First-principles data

| crystal | symmetry | functional | remark | effective mass of electrons [m_e] |
|---|---|---|---|---|
| Zn6Te5S | Cm | HSE06+D3(BJ) | - | 0.20 |
| ordered Mg₀.₅Cd₀.₂₅Zn₀.₂₅Se | I4̄2m | DFT-r2SCAN | - | 0.17 |
| CdPbSe₂ | Pmc2₁ | DFT-r2SCAN | - | 0.47 |
| MgGeO3 | P21/m | LMBJ | - | 0.52 |
| Ba3AsCl3 | Pm-3m | DFT (LDA) | - | 0.33 |
| Ti3Si4C7 | R3m | BEEF-vdW | doubtful | 0.83 |
| CaSnAs₂ | I4̄2d | DFT-r2SCAN | - | 0.19 |
| LaBiSc₂O₆ | R3 | DFT-PBEsol | - | 0.68 |